{"formula": "Pb3Y", "sg": "Pm-3m", "xc": "PBEsol", "direction-averaged ρλ [10⁻¹⁶ Ω m²]": 10.09, "Poisson's ratio (Voigt–Reuss–Hill average)": 0.395, "polycrystalline longitudinal elastic wave velocity v_l [km s⁻¹]": 2.634, "polycrystalline transverse sound velocity [km s⁻¹]": 1.099, "Debye temperature from elastic wave velocities [K]": 122.2}
{"formula": "Ru2NbAl", "sg": "P4/mmm", "xc": "PBE", "direction-averaged ρλ [10⁻¹⁶ Ω m²]": 20.21, "ρλ perpendicular to the c-axis [10⁻¹⁶ Ω m²]": 16.22, "product of resistivity and electron mean free path along the c direction [10⁻¹⁶ Ω m²]": 39.75, "Poisson's ratio (Voigt–Reuss–Hill average)": 0.290, "polycrystalline longitudinal elastic wave velocity v_l [km s⁻¹]": 6.361, "polycrystalline transverse sound velocity [km s⁻¹]": 3.459}
{"formula": "NiCoSi", "sg": "P3m1", "case": "with the lattice vectors of PtNiSi", "xc": "PBE", "direction-averaged ρλ [10⁻¹⁶ Ω m²]": 13.21, "ρλ perpendicular to the c-axis [10⁻¹⁶ Ω m²]": 12.68, "product of resistivity and electron mean free path along the c direction [10⁻¹⁶ Ω m²]": 14.39}
{"formula": "NiPt", "sg": "R-3m", "xc": "PBEsol", "remark": "doubtful", "direction-averaged ρλ [10⁻¹⁶ Ω m²]": 5.001, "ρλ perpendicular to the c-axis [10⁻¹⁶ Ω m²]": 4.657}
{"formula": "NiFe5", "sg": "P-6m2", "xc": "PBE", "remark": "not the ground state; doubtful", "direction-averaged ρλ [10⁻¹⁶ Ω m²]": 6.452, "ρλ perpendicular to the c-axis [10⁻¹⁶ Ω m²]": 5.035, "product of resistivity and electron mean free path along the c direction [10⁻¹⁶ Ω m²]": 14.75}
{"formula": "ZrVC2", "sg": "P4/mmm", "xc": "PBE", "direction-averaged ρλ [10⁻¹⁶ Ω m²]": 10.57, "ρλ perpendicular to the c-axis [10⁻¹⁶ Ω m²]": 12.84, "product of resistivity and electron mean free path along the c direction [10⁻¹⁶ Ω m²]": 7.818, "Poisson's ratio (Voigt–Reuss–Hill average)": 0.214, "polycrystalline longitudinal elastic wave velocity v_l [km s⁻¹]": 8.702, "polycrystalline transverse sound velocity [km s⁻¹]": 5.250}
{"formula": "CoRu", "sg": "P3m1", "xc": "PBE", "direction-averaged ρλ [10⁻¹⁶ Ω m²]": 6.269, "ρλ perpendicular to the c-axis [10⁻¹⁶ Ω m²]": 5.597, "product of resistivity and electron mean free path along the c direction [10⁻¹⁶ Ω m²]": 8.252}
{"formula": "CuAgIrPt", "sg": "P3m1", "xc": "PBE", "direction-averaged ρλ [10⁻¹⁶ Ω m²]": 8.152, "ρλ perpendicular to the c-axis [10⁻¹⁶ Ω m²]": 6.901, "product of resistivity and electron mean free path along the c direction [10⁻¹⁶ Ω m²]": 12.79}
{"formula": "ZnPt", "sg": "P4/mmm", "case": "with the lattice vectors of NiZn", "xc": "PBE", "direction-averaged ρλ [10⁻¹⁶ Ω m²]": 9.527, "ρλ perpendicular to the c-axis [10⁻¹⁶ Ω m²]": 11.81, "product of resistivity and electron mean free path along the c direction [10⁻¹⁶ Ω m²]": 6.870, "Poisson's ratio (Voigt–Reuss–Hill average)": 0.360, "polycrystalline longitudinal elastic wave velocity v_l [km s⁻¹]": 5.809, "polycrystalline transverse sound velocity [km s⁻¹]": 2.717}
{"formula": "CoRu2W", "sg": "P4/mmm", "xc": "PBEsol", "direction-averaged ρλ [10⁻¹⁶ Ω m²]": 7.210, "ρλ perpendicular to the c-axis [10⁻¹⁶ Ω m²]": 6.867, "product of resistivity and electron mean free path along the c direction [10⁻¹⁶ Ω m²]": 8.010, "Poisson's ratio (Voigt–Reuss–Hill average)": 0.275, "polycrystalline longitudinal elastic wave velocity v_l [km s⁻¹]": 6.296, "polycrystalline transverse sound velocity [km s⁻¹]": 3.506}
{"formula": "NiFe", "sg": "P3m1", "case": "with the lattice vectors of RuNi", "xc": "PBE", "direction-averaged ρλ [10⁻¹⁶ Ω m²]": 8.442, "ρλ perpendicular to the c-axis [10⁻¹⁶ Ω m²]": 7.012, "product of resistivity and electron mean free path along the c direction [10⁻¹⁶ Ω m²]": 14.26}
{"formula": "Ag2ZnGe", "sg": "Fm-3m", "xc": "PBE", "direction-averaged ρλ [10⁻¹⁶ Ω m²]": 10.29}
{"formula": "L12 Pd3Ti", "sg": "Pm-3m", "xc": "PBE", "direction-averaged ρλ [10⁻¹⁶ Ω m²]": 31.49, "Poisson's ratio (Voigt–Reuss–Hill average)": 0.287, "polycrystalline longitudinal elastic wave velocity v_l [km s⁻¹]": 5.445, "polycrystalline transverse sound velocity [km s⁻¹]": 2.974, "Debye temperature from elastic wave velocities [K]": 399.5}
{"formula": "TlCo2Se2", "sg": "I4/mmm", "xc": "PBEsol", "direction-averaged ρλ [10⁻¹⁶ Ω m²]": 14.88, "ρλ perpendicular to the c-axis [10⁻¹⁶ Ω m²]": 11.68, "product of resistivity and electron mean free path along the c direction [10⁻¹⁶ Ω m²]": 32.92}